Simulation summary

K₂CeTe₃O₁₂ [R3̄m, rhombohedral] by DFT-r2SCAN => energy spacing of the two uppermost valence bands 0.00 eV
C8H6Br4 [P-1] by r2SCAN+rVV10 => energy spacing of the two uppermost valence bands 0.44 eV
RbSb [P2₁/c, monoclinic] by r2SCAN+rVV10 => energy spacing of the two uppermost valence bands 0.00 eV
C₁₄H₁₈N₆ [P1̄, triclinic] by r2SCAN+rVV10 => energy spacing of the two uppermost valence bands 0.16 eV
RbSc₅Se₈ [C2/m, monoclinic] by r2SCAN+rVV10 => energy spacing of the two uppermost valence bands 0.00 eV
Sr₂YVO₆ [C2/m, monoclinic] by DFT-r2SCAN => energy spacing of the two uppermost valence bands 0.10 eV
Sr₃SmRhO₆ [R3̄c, rhombohedral] by DFT-r2SCAN => energy spacing of the two uppermost valence bands 0.00 eV
FrCuThS₃ [Cmcm, orthorhombic] by r2SCAN+rVV10 => energy spacing of the two uppermost valence bands 0.00 eV
Na₄Tb₃BiS₈ [R3̄m, rhombohedral] by DFT-r2SCAN => energy spacing of the two uppermost valence bands 0.43 eV
Ba9La2S12 [C2/m] by r2SCAN+rVV10 => energy spacing of the two uppermost valence bands 0.00 eV
LiBe2PH2 [P21/m] by DFT-r2SCAN => energy spacing of the two uppermost valence bands 0.13 eV
CsKZnH₄ [Cmcm, orthorhombic] by DFT-r2SCAN => energy spacing of the two uppermost valence bands 0.11 eV